Calculated properties

| Formula | Space group | System | Method | Result |
|---|---|---|---|---|
| UNpWB6 | P6mm | - | r2SCAN | cell volume per atom 10.4 Å³/atom |
| B2 RhBe | - | - | r2SCAN | cell volume per atom 10.6 Å³/atom |
| Ti₂Al₅Si | P4/mmm, no. 123 | - | r2SCAN | incompressibility 120 GPa |
| Cs4PdSn4 | C2/c | - | PBE | cell volume per atom 43.9 Å³/atom |
| AgP4Br | P-1 | - | r2SCAN | net magnetic moment μ 0.00 μB/atom |
| CeNi5Sn3 | Cmcm | - | r2SCAN | calculated bandgap energy 0.00 eV |
| Rb₂HfZr₃O₉ | R3m, no. 160 | compare: mixture | LDA against the same mixture | LDA energy relative to the mixture of competing phases 52 meV/atom |
| NaCuS₂ | C2/m, no. 12 | - | HSE06 | net magnetic moment μ 0.00 μB/atom |
| LaRhSe | P2₁3, no. 198 | - | r2SCAN+rVV10 | net magnetic moment μ 0.00 μB/atom |
| PbSnSe2 | Pmc21 | - | HSE06 | calculated bandgap energy 1.03 eV |
| ThIrSn | P-62m | - | r2SCAN | incompressibility 142 GPa |
| LiNiPO₄ | Pc, no. 7 | - | r2SCAN+U | mass per unit volume 3.29 g/cm³; ΔE vs. competing phases 96 meV/atom |
| MoNiBe | Cmcm, no. 63 | - | r2SCAN | net magnetic moment μ 0.00 μB/atom |
| Fe₄PSe₃ | P4mm, no. 99 | - | r2SCAN+rVV10 | cell volume per atom 20.1 Å³/atom |
| BaHfBr₆ | P6₃/m, no. 176 | - | r2SCAN+rVV10 | E_f -1.88 eV per atom |
| Y₂Zn₃N₄ | P3m1, no. 156 | - | r2SCAN | net magnetic moment μ 0.00 μB/atom |
| RbMgF₃ | P6₃/mmc, no. 194 | - | r2SCAN | E_f -3.52 eV per atom |
| NaFeS₂ | I4̄2d, no. 122 | transition: Néel | r2SCAN fit to orders, Monte Carlo | T_N (fit to magnetic configurations) 1132 K |
| Ce6YTh | I4mm | no spin | r2SCAN | E_f 0.09 eV per atom |
| Ba₂Sr(O₂)₃ | P6̄2m, no. 189 | - | r2SCAN | net magnetic moment μ 0.00 μB/atom |
| Zr3Nb7C3 | P4/mmm | - | r2SCAN | cell volume per atom 16.0 Å³/atom |
| FeSbO4 | I41md | - | r2SCANh | cell volume per atom 10.9 Å³/atom |
| GaCrSe₃ | P3̄m1, no. 164 | - | r2SCAN+rVV10 fit to orders, mean field | TC^MFA (total-energy mapping) 504 K |
| CsCl-type RuSi | Pm-3m | - | PBE | net magnetic moment μ 0.00 μB/atom |